Computed values

Within r2SCAN, the (101) surface of Cd (I4/mmm) (13.9 Å film) is found to have an electron work function of 4.25 eV. In the lab, Cd (hcp, P63/mmc) shows a work function of 4.08 eV.

MoNbS2Se2 (Pm) was studied in PBE+D3(BJ), where its N(E) within ~0.2 eV of E_F equals 0.440 states/eV per atom.

IrPd3 (Pm-3m) was studied in PET-OMat-S (machine-learned potential), where its isotropic aggregate V_S equals 2.261 km/s and its Debye temperature from elastic constants equals 306.2 K.

The (11-20) facet of TiSi3C4 (P3m1) (d_slab = 4.7 Å) was studied in LDA, where its electron work function equals 4.88 eV.

Within r2SCAN, Ta4ZrC5 (C2/m) is found to have a length of lattice vector a of 10.57 Å, a cell length b of 3.184 Å and a c lattice constant of 7.815 Å.

Within MACE-MPA-0 (machine-learned potential), Ba3NaSbO6 (R-3c) is found to have a formation energy from the elements of -2.42 eV per atom.

The (010) facet of Al2Ga2Sr (C2/m) (d_slab = 4.4 Å) was studied in PBEsol, where its surface energy σ equals 0.90 J m-2.

A nanosheet of ordered Hf0.5Zr0.5S2 (C2/m) (number of layers: 1) was studied in HSE06@PBE, where its calculated band gap equals 2.04 eV.

Within WC, Ag (Fm-3m) (remark: doubtful) is found to have a N(E) within ~0.2 eV of E_F of 0.264 states/eV per atom.

A neutral O monovacancy (V_O) (site 3 of 3) in a sheet of ZrHfO3Te (24-atom simulation cell, with respect to the elemental phases) was studied in MACE-MPA-0+D3(BJ) (machine-learned potential), where its ΔE_f equals 7.10 eV.

Within PBE, a neutral In vacancy (3-fold site) in In2CTe (R3m) (under -1% of biaxial strain in the (0001) plane (on the ordered crystal's own axes), 28-atom cell) is found to have an average outward displacement of the defect's nearest neighbors of 0.505 Å and a max. displacement of host atoms of 0.506 Å.

In2Al3P5 (Imm2) was studied in PET-OMat-S (machine-learned potential), where its min. optical phonon freq. at Γ (imag. as negative) equals 61.74 cm-1.

Within MS2, NaScSTe (R3m) is found to have an electron effective mass m* of 0.66 m_0.

The (110) facet of Ga2RuLi (Fm-3m) (d_slab = 4.3 Å) was studied in PBE, where its surface energy σ equals 0.91 J m-2.

The (001) facet of rock-salt BaO (Fm-3m) (d_slab = 8.4 Å) was studied in PET-MAD-S 1.6 (machine-learned potential), where its surface energy σ equals 0.47 J m-2.

A nanosheet of r-BN (R3m) (4-layer-thick film) was studied in r2SCAN+rVV10 (remark: doubtful), where its conduction band minimum below the vacuum level equals 1.48 eV. Measurements on BN (cubic, F-43m) find an electron affinity of -0.3 eV.